Simulation summary

formula; symmetry; functional; result
Br3GaNaTl; P2_1/m, no. 11; r2SCAN+rVV10; "nearest neighbours (Ga–Br) 2.57 Å; nearest neighbours (Na–Br) 2.86 Å; nearest neighbours (Tl–Br) 3.17 Å"
Ba(O2)5; P4/mmm; r2SCAN+rVV10; "nearest neighbours (O–O) 1.21 Å; nearest neighbours (Ba–O) 2.67 Å"
B2CLa; R-3m, no. 166; r²SCAN; "nearest neighbours (B–C) 1.49 Å; nearest neighbours (La–C) 2.59 Å"
scheelite-type LaMo2NaO8; I-4, no. 82; r²SCAN; "nearest neighbours (Mo–O) 1.77 Å; nearest neighbours (La–O) 2.49 Å; nearest neighbours (Na–O) 2.52 Å"
Cs3PbCd2Br9; P-3m1; r2SCAN+rVV10; "nearest neighbours (Cd–Br) 2.74 Å; nearest neighbours (Pb–Br) 2.93 Å; nearest neighbours (Cs–Br) 3.95 Å"
Cs3F7Pu; Cm, no. 8; r²SCAN; "nearest neighbours (Pu–F) 2.20 Å; nearest neighbours (Cs–F) 2.90 Å"
H5ScSr; C2/c, no. 15; r²SCAN; "nearest neighbours (Sc–H) 2.00 Å; nearest neighbours (Sr–H) 2.46 Å"
FeH2O10P2V; P-1, no. 2; r2SCAN+U; "nearest neighbours (H–O) 0.99 Å; nearest neighbours (P–O) 1.51 Å; nearest neighbours (V–O) 1.80 Å; nearest neighbours (Fe–O) 1.97 Å"